Simulation summary

HfO2 (P21/c), baddeleyite structure, axes a < b < c, β = 100°, in shear on (101) along [010], other stresses relaxed / r2SCAN / ρv² of the slowest elastic wave under 15.8% shear strain: 20.8 GPa
tungsten silicide (I4/mmm, no. 139), C11b structure, uniaxial strain perpendicular to (001), in-plane lattice parameters fixed / r2SCAN (remark: past the first instability in r2SCAN) / smallest Christoffel matrix eigenvalue ρv² over all directions at 12% tensile strain: 65.0 GPa
copper (Fm-3m, no. 225), stretched along [100] with all other stress components relaxed to a constant 4 GPa hydrostatic pressure, stress and strain in excess of their hydrostatic values / r2SCAN / smallest Christoffel matrix eigenvalue ρv² over all directions at 7.5% tensile strain: 4.3 GPa
TaN (P-6m2), WC-type structure, in biaxial tension in (10-10), equal strains in the plane, free along its normal / r2SCAN / lowest Christoffel eigenvalue ρv² over all propagation directions (12% biaxial strain): 25.2 GPa
molybdenum (Im-3m, no. 229), (112)[-1-11] shear at a constant hydrostatic pressure of 4 GPa, other stress components relaxed, stress and strain relative to the hydrostatic state / r2SCAN / ρv² of the slowest elastic wave under 17.5% shear strain: 10.8 GPa
indium monophosphide (F-43m, no. 216), stretched along [100] with all other stress components relaxed to a constant 4 GPa hydrostatic pressure, stress and strain in excess of their hydrostatic values / r2SCAN (remark: past the first instability in r2SCAN) / smallest Christoffel matrix eigenvalue ρv² over all directions at 27.5% tensile strain: -1.6 GPa / smallest Christoffel matrix eigenvalue ρv² over all directions at 30% tensile strain: -2.4 GPa
elemental tantalum (Im-3m, no. 229), sheared along [001] on (110), cell otherwise free to relax / r2SCAN (remark: past the first instability in r2SCAN) / ρv² of the slowest elastic wave under 17.5% shear strain: 22.8 GPa / ρv² of the slowest elastic wave under 28% shear strain: -10.7 GPa
SiO2 (P3121), α-quartz structure, in tension along [10-10], other stresses relaxed / r2SCAN / smallest Christoffel matrix eigenvalue ρv² over all directions at 42.5% tensile strain: 10.6 GPa
MoSi2 (I4/mmm), C11b structure, in tension along [101], other stresses relaxed / r2SCAN / smallest Christoffel matrix eigenvalue ρv² over all directions at 7.5% tensile strain: 121.6 GPa / smallest Christoffel matrix eigenvalue ρv² over all directions at 10% tensile strain: 94.0 GPa
germanium (Fd-3m, no. 227), (110) biaxial tension, equal in-plane strains, zero out-of-plane normal stress / r2SCAN / lowest Christoffel eigenvalue ρv² over all propagation directions (14% biaxial strain): 15.3 GPa
Al (Fm-3m), under a constant hydrostatic pressure of 8 GPa, in tension along [100], other stresses relaxed, stress and strain counted from the hydrostatic state / r2SCAN / smallest Christoffel matrix eigenvalue ρv² over all directions at 12.5% tensile strain: 17.7 GPa / smallest Christoffel matrix eigenvalue ρv² over all directions at 15% tensile strain: 13.1 GPa
titanium disilicide (Fddd, no. 70), C54 phase, b < a < c, (001)[010] shear, all other stress components relaxed / r2SCAN / ρv² of the slowest elastic wave under 14% shear strain: 72.5 GPa / ρv² of the slowest elastic wave under 21% shear strain: 43.1 GPa
RuAl (Pm-3m), under a constant hydrostatic pressure of 4 GPa, in shear on (110) along [001], other stresses relaxed, stress and strain counted from the hydrostatic state / r2SCAN (remark: run without spin, though a magnetic state lies lower at the highest stress; past the first instability in r2SCAN) / ρv² of the slowest elastic wave under 21% shear strain: 17.0 GPa
GaN (P63mc), wurtzite structure, in biaxial tension in (10-10), equal strains in the plane, free along its normal / r2SCAN (remark: past the first instability in r2SCAN) / lowest Christoffel eigenvalue ρv² over all propagation directions (14% biaxial strain): -53.9 GPa
gold (Fm-3m, no. 225), tensile loading in the [110] direction, uniaxial stress state / r2SCAN / smallest Christoffel matrix eigenvalue ρv² over all directions at 3.8% tensile strain: 1.4 GPa
GaAs (F-43m), in compression along [111], other stresses relaxed / r2SCAN / ρv² of the softest acoustic phonon as q → 0 (compressive strain ε = 12%): 24.8 GPa / ρv² of the softest acoustic phonon as q → 0 (compressive strain ε = 18%): 15.9 GPa
nickel monoaluminide (Pm-3m, no. 221), hydrostatic tensile loading / r2SCAN / lowest acoustic tensor eigenvalue ρv² at 8% average linear strain: 18.3 GPa
gallium sesquioxide (C2/m, no. 12), β-Ga2O3 prototype, lattice parameters b < c < a, monoclinic angle β = 104°, equal biaxial tensile strains in (010), σ⊥ = 0 / r2SCAN / lowest Christoffel eigenvalue ρv² over all propagation directions (4% biaxial strain): 28.0 GPa / lowest Christoffel eigenvalue ρv² over all propagation directions (6% biaxial strain): 19.5 GPa
aluminum(III) oxide (R-3c, no. 167), corundum-type, uniaxial strain ⊥ (11-20), laterally clamped / r2SCAN (remark: past the first instability in r2SCAN) / smallest Christoffel matrix eigenvalue ρv² over all directions at 15% tensile strain: -361.6 GPa
iridium (Fm-3m, no. 225), strained along the (110) plane normal, no lateral cell relaxation / r2SCAN (remark: past the first instability in r2SCAN) / smallest Christoffel matrix eigenvalue ρv² over all directions at 12% tensile strain: 9.6 GPa
cadmium(II) telluride (F-43m, no. 216), tensile loading in the [100] direction, uniaxial stress state / r2SCAN (remark: past the first instability in r2SCAN) / smallest Christoffel matrix eigenvalue ρv² over all directions at 32.5% tensile strain: -0.6 GPa / smallest Christoffel matrix eigenvalue ρv² over all directions at 35% tensile strain: -1.7 GPa / smallest Christoffel matrix eigenvalue ρv² over all directions at 40% tensile strain: -7.2 GPa
indium monoantimonide (F-43m, no. 216), tensile loading in the [110] direction, uniaxial stress state / r2SCAN / smallest Christoffel matrix eigenvalue ρv² over all directions at 20% tensile strain: 1.9 GPa
Ag (Fm-3m), in shear on (001) along [100], other stresses relaxed / r2SCAN / ρv² of the slowest elastic wave under 10.5% shear strain: 0.6 GPa
carborundum (P63mc, no. 186), 4H structure, uniaxial strain ⊥ (0001), zero transverse strain / r2SCAN / smallest Christoffel matrix eigenvalue ρv² over all directions at 12% tensile strain: 113.4 GPa